First-principles data

formula; symmetry; theory; result
SrFeCmO4; I4mm; r²SCAN+U shifted to the HSE06 gap; "static refractive index n(0) 2.16; ion-clamped dielectric constant 4.65; refractive index n (λ = 589 nm) 2.23; long-wavelength refractive-index anisotropy 0.007; birefringence at a wavelength of 589 nm 0.004; Abbe number (νd) 22"
ScGeNbO6; P42nm; r2SCAN; "unsigned quadrupole coupling constant (QCC) of Ge 18.9 MHz; max. NQR freq. (Ge) 3.10 MHz; EFG tensor eigenvalue Vzz for Nb -4.29 ×10²¹ V/m²; asymmetry parameter of the electric field gradient at Nb 0.50; unsigned quadrupole coupling constant (QCC) of Nb 33.2 MHz; max. NQR freq. (Nb) 5.42 MHz"
Cs2F12Hg3Li; R-3; r2SCAN; magnetic moment 0.0 μB/atom
KSeTl; P21/m; r²SCAN+rVV10; "hole effective mass along the b axis 0.64 mₑ; hole band mass in a direction inclined at 4° to [100] 0.97 mₑ; effective mass of holes at 4° to the ab-plane normal 16 mₑ"
MoCrP2; Imm2; r2SCAN; "orbital-resolved DOS at EF for Mo 4d (eV⁻¹ per Mo atom) 0.71; orbital-resolved DOS at EF for Cr 3d (eV⁻¹ per Cr atom) 0.58; orbital-resolved DOS at EF for P 3p (eV⁻¹ per P atom) 0.083"
Br4NaSb; C2/c; r²SCAN+rVV10; "unsigned quadrupole coupling constant (QCC) of Sb 156 MHz; max. NQR freq. (Sb) 41.8 MHz"
potassium tetrafluorobromate(III); I4/mcm; r2SCAN; "mn* parallel to the (001) plane 1.5 mₑ; effective mass of electrons along the crystallographic c axis 1.5 mₑ"
AlAu6Hf; C2/m; r2SCAN; volume per atom 17 Å³ per atom
F12Ni3Rb2Tl; R-3m; r²SCAN+U; E_f -2.4 eV atom⁻¹
GdGeTi; I4/mmm; r2SCAN; "unsigned quadrupole coupling constant (QCC) of Ti 4.02 MHz; max. NQR freq. (Ti) 0.855 MHz; EFG tensor eigenvalue Vzz for Ge 0.41 ×10²¹ V/m²; asymmetry parameter of the electric field gradient at Ge 0.00; unsigned quadrupole coupling constant (QCC) of Ge 1.94 MHz; max. NQR freq. (Ge) 0.324 MHz"
Y2Pt2Au; P4/mbm; r2SCAN; "hyperbolic bandwidth 0.00 eV; average interband contribution to Im(ε) in the 800–2500 nm range 39"
Hf2P4ScTi; P2/m; r2SCAN; volume per atom 18 Å³ per atom
quadruple perovskite YCu3Fe4O12; Im-3; HSE06; calculated Eg 2.1 eV
CrGaS3; Pnma; r2SCAN; "energy above the hull (EAH) 0.0 meV per atom; cohesive energy 3.99 eV atom⁻¹; ρ_calc 3.47 g/cm³"
Ba2OSe; I-42d; HSE06; "calculated minimum direct band gap 3.49 eV; calculated band gap with SOC 3.30 eV"
CuHf2Rh; P4/mmm; r2SCAN; "DOS(EF) (with SOC) 0.97 per eV per atom; cohesive energy with SOC 5.80 eV atom⁻¹"